Crystal	Space group	Theory	Result
Ag2SiP2	I-42d, tetragonal	DFT (r2SCAN)	average volume per atom 18.4 Å^3/atom
SnAs2Te3I2	R-3m	r²SCAN+rVV10	formation enthalpy -0.16 eV/atom
Zr3Ti2Sn4	P63/mcm, hexagonal	a learned potential, Reuss's bound at 300 K, on a structure that the potential relaxed and DFT didn't	Reuss-averaged bulk modulus BR at room temperature (ML potential) 108.5 GPa
Lu3Sc2Ga3O12 garnet	-	r²SCAN, of the electrons alone, at long wavelengths	n 1.988; birefringence δ 0.000